First-principles data

Crystal; Space group; System; Theory; Remark; Surface energy γ [J/m²]
B2 Co1 W2; Immm; (011) surface plane, spin polarization neglected; r2SCAN; -; 3.98
Al2 Ni1 Zr6; P-62m; (11-20) surface plane, spin polarization neglected; r2SCAN; -; 1.82
Cd8 Mg15 Se16 Te8 Zn1; P1; (11-1) surface plane; r2SCAN; -; 0.37
SnSi7; P-43m; (100) surface; r2SCAN; may be polar; 1.29